First-principles data

- gas-phase H2O activation by CoCl2 through oxidative addition to yield CoH(OH)Cl2: transition-state theory with Eckart tunneling on r2SCAN-D4//ωB97X-D3(BJ) (remark: the same calculation in ωB97M-V missed its lab check on rates; needs a change of spin, so may be far slower; may be far slower at low pressure; a path in another spin may be far faster) log10 of the rate constant in cm³ molecule⁻¹ s⁻¹ (100 °C, doublet path, high-pressure limit) -36.6, log10 of the rate constant in cm³ molecule⁻¹ s⁻¹ (200 °C, doublet path, high-pressure limit) -31.5, log10 of the rate constant in cm³ molecule⁻¹ s⁻¹ (300 °C, doublet path, high-pressure limit) -28.0, log10 of the rate constant in cm³ molecule⁻¹ s⁻¹ (400 °C, doublet path, high-pressure limit) -25.6